According to r²SCAN+rVV10, from the elastic constants, orthorhombic Cd₂ZnTe₂Se (space group Cmc2₁, #36) has a longitudinal sound speed of a polycrystal of 3.53 km/s, a shear sound speed of a polycrystal of 1.71 km/s and a Debye temperature from the elastic constants of 183 K.
According to learned potential, on a structure that it relaxed and DFT didn't, orthorhombic Ti₂ZnN(001) (space group Cmcm, #63) has an adsorption energy of CO by a learned potential, on a structure that it relaxed and DFT didn't of -1.79 eV.
At the r²SCAN+rVV10 level, orthorhombic Ag₂HgSnSe₄ (space group Pmn2₁, #31) shows a formation energy of -0.26 eV/atom.
According to r2SCAN, hexagonal Hf₂GaN (space group P6₃/mmc, #194) has a calculated band gap of 0.00 eV.
At the HSE06 level, tetragonal Rb₃Hg₂Cl₂F₅ (space group I4/mmm, #139) shows a calculated least direct gap of 4.08 eV and a calculated band gap with spin-orbit coupling of 2.92 eV.
According to RPA on RPBE's orbitals, for r²SCAN+rVV10's lowest face, LiSiB (space group F-43m) has a surface energy by the RPA of 1.88 J/m².
According to r2SCAN, cubic Ba₂SrSeO₆ (space group Fm3̄m, #225) has a formation energy of -2.33 eV/atom.
At the the study of adsorption in HSE06+D4 (starting from r²SCAN+rVV10's structures) level, rhombohedral HgGaSbTe(112̄0) (space group R3m, #160) shows an adsorption energy of O by HSE06+D4 of 0.91 eV, an adsorption energy of S by HSE06+D4 of -0.37 eV and an adsorption energy of O less that of S by HSE06+D4 of 1.28 eV.